DFT results

| crystal | symmetry | method | result |
|---|---|---|---|
| Li7Ba2Au | #160 | r2SCAN | density 2.98 g/cm3; formation energy with respect to competing phases 31 meV per atom; cohesive energy 1.99 eV/atom; DOS(EF) 0.61 per eV per atom |
| W2MoSe4S2 | #156 | r2SCAN+D4 | density 7.20 g/cm3; formation energy with respect to competing phases 36 meV per atom |
| HgSn7 | #191 | r2SCAN | density 7.93 g/cm3; formation energy with respect to competing phases 137 meV per atom; cohesive energy 2.77 eV/atom; DOS(EF) 0.48 per eV per atom |
| CaAc2Te3 | #71 | r2SCAN+rVV10 | density 6.84 g/cm3; formation energy with respect to competing phases 32 meV per atom; cohesive energy 4.69 eV/atom; DOS(EF) 0.45 per eV per atom |
| ordered Rb0.5K0.5IO3 | #146 | r2SCAN | density 4.30 g/cm3; formation energy with respect to competing phases 3 meV per atom; cohesive energy 3.11 eV/atom |
| Ba3Si2O4Te3 | #160 | r2SCAN | density 4.94 g/cm3; formation energy with respect to competing phases 150 meV per atom; cohesive energy 5.22 eV/atom |
| PdTa2S6 | #12 | r2SCAN+rVV10 | density 6.04 g/cm3; formation energy with respect to competing phases 11 meV per atom; cohesive energy 5.37 eV/atom; DOS(EF) 0.09 per eV per atom |
| double perovskite Ba2ScNbO6 | - | r2SCAN | density 6.04 g/cm3; formation energy with respect to competing phases -88 meV per atom; cohesive energy 6.58 eV/atom |